Computed values

Crystal; Space group; Case; Theory; Result
Fe3Rh4Cu; P4/mmm; Mn substituting for Cu, 1 in 4; PBEsol; "cell parameter a 4.192 Å; lattice constant c 5.901 Å; average nearest-neighbor distance at the 8-coordinate dopant site 2.553 Å; ΔV_atom/V_atom 0.547 %"
Tl5Nb2S4Cl9; Immm, No. 71; thallium-site cadmium (6-fold site), 1-in-10 replacement; r2SCAN; substitution energy 1.13 eV
CdMg3O4; Cmmm, No. 65; oxygen-site sulfur (next to 1 Cd and 5 Mg), 1-in-16 replacement; HSE06; substitution energy 3.62 eV
Sn2PbSSe2; Fmmm, No. 69; -; r2SCAN; mean atomic volume 27.1 A^3/atom
Ag3Pt3Te8; R-3m, No. 166; neutral tellurium on the silver site (6-fold site), 28 atoms per supercell; r2SCAN+D3(BJ)-ATM; D(E) averaged from about 0.4 eV below to about 0.4 eV above E_F 0.435 states/eV per atom
SnCdSCl2; Cmcm, No. 63; atomically thin sheet, 2-layer; HSE06; ionization potential 6.32 eV
MoWSn2S8; P3m1, No. 156; neutral sulfur on the tin site (site 1 of 2), 36 atoms per supercell; optB88-vdW; computed energy separation between the highest filled and lowest empty states 0.000 eV
NiLi2O2 (0001); P-3m1, No. 164; film 14.8 angstroms in thickness; WC; maximum atom-resolved spin moment 1.548 μB